Simulation summary

Compound & Symmetry & System & expt. & Method & Remark & Surface formation energy [J/m2] \\
\hline
L21 AlCo$_{2}$Fe & - & (110) surface plane, 8.0-Å-thick slab & - & PET-OMat-S (machine-learned potential) & - & 2.30 \\
RhPb2 & I4/mcm & (101) surface, 8.9 Å film & - & PBE & - & 0.53 \\
ordered In$_{0.25}$Ga$_{0.25}$Al$_{0.5}$P & Cm, #8 & (010) surface plane, 7.9-Å-thick slab & - & PBE & doubtful: it includes the strain energy of another functional's geometry & 0.74 \\
VCoSi & F-43m & (110) surface, 15.3 Å film & - & PBE & - & 2.69 \\
A-type O$_{3}$Y$_{2}$ & P$\bar{3}$m1, #164 & (0001) surface plane, 17.7-Å-thick slab & O3Y2 (cubic, Ia-3): mean surface energy 1.66 J/m² (surface enthalpy) & PBE & - & 0.71 \\
C54-Si$_{2}$Ti & - & (001) surface plane, 4.3-Å-thick slab & - & PBEsol & doubtful: it includes the strain energy of another functional's geometry & 2.05 \\
AsPTa & C2/m, #12 & (100) surface plane, 4.0-Å-thick slab & - & MACE-MPA-0+D3(BJ) (machine-learned potential) & - & 1.48 \\
Ge$_{2}$NiPd$_{2}$Ru & P$\bar{4}$m2, #115 & (001) surface plane, 19.5-Å-thick slab & - & PBE & - & 1.16 \\
HfN$_{3}$Ti$_{2}$ & P$\bar{3}$m1, #164 & (10$\bar{1}$0) surface plane, 10.6-Å-thick slab & - & PBEsol & - & 2.89 \\
O$_{4}$TiV & Cmmm, #65 & (010) surface plane, 6.6-Å-thick slab & - & PBEsol & doubtful: it includes the strain energy of another functional's geometry & 0.45 \\
CSi & R$\bar{3}$m, #166 & (11$\bar{2}$0) surface plane, 7.7-Å-thick slab & CSi (hexagonal, P63mc): mean surface energy 3 J/m² & Tersoff (force field) & - & 2.30 \\
NbTi & I4$_{1}$/amd, #141 & (110) surface plane, 6.8-Å-thick slab & - & PBE & doubtful: it includes the strain energy of another functional's geometry & 2.00 \\